KHgF3 (Pm-3m); HSE; calculated smallest direct gap: 5.168 eV; shear modulus (Hill average): 14.33 GPa; Young's modulus (Hill average): 39.63 GPa; elastic constant C11: 94.73 GPa; elastic constant C12: 37.49 GPa; elastic constant C44: 8.66 GPa
ordered Al1.5Ga0.5Se3 (Cm), under biaxial strain of +3% in the (001) plane, other dimensions fixed; LDA; hole mass (harmonic mean over directions): 0.602 m_e
NaCuZrSe3 (Cmcm); GGA-PBEsol; volume: 21.3 Å³/atom
Mg4Nb2O9 (P63/m); SevenNet-l3i5 (machine-learned potential); shear modulus (Hill average): 57.90 GPa; Young's modulus (Hill average): 149.4 GPa; elastic constant C11: 250.2 GPa; elastic constant C12: 114.5 GPa; elastic constant C13: 56.93 GPa; elastic constant C33: 158.2 GPa
Mg2Zn3STe4 (R3m); optPBE-vdW; mean electron mass: 0.17 m_e
sodium lanthanum titanate (P4/mmm), +1.6% axial strain in the [110] direction; PBEsol+U; calculated smallest direct gap: 2.690 eV
CoNiGeSi (Pm), (001)-plane biaxial strain: -0.5%; GGA-PBEsol; density of states within about 0.2 eV of the Fermi level: 0.351 states/eV per atom; energy relative to the unstrained cell: 0.612 meV/atom; mean in-plane stress, positive in tension: -1.529 GPa
MgCd4Zn3S8 (P3m1), +1.6% uniaxial deformation along [0001], cell otherwise fixed; GGA-PBEsol; hole mass (harmonic mean over directions): 0.457 m_e; energy relative to the unstrained cell: 1.738 meV/atom; uniaxial stress, positive in tension: 1.808 GPa
Ag4Cd2SiGeSe4Te4 (C2); r²SCAN; energy of formation: -0.30 eV/atom
MnFe3Ni12 (P4/mmm), +1% uniaxial strain along [110]; MEAM (force field); energy relative to the unstrained cell: 0.803 meV/atom; uniaxial stress, positive in tension: 2.254 GPa
HfZrTaTe6 (R3); HSE12s; density of states within about 0.2 eV of the Fermi level: 0.394 states/eV per atom
CsSc5S8 (C2/m); HSE; calculated smallest direct gap: 2.740 eV
Sr2Lu2O5 (P4/mmm); r²SCAN; volume: 16.0 Å³/atom
TaFe (Pm-3m), spins parallel; LDA; density of states within about 0.4 eV of the Fermi level: 0.923 states/eV per atom; spin polarisation near the Fermi level: 46.59 %; largest spin moment on one atom: 0.950 μB
CuScSe2 (P3m1); HSE; mean electron mass: 0.75 m_e
MnCo2Ga3 (P4/mmm); MS1 (remark: doubtful); energy of formation: -0.29 eV/atom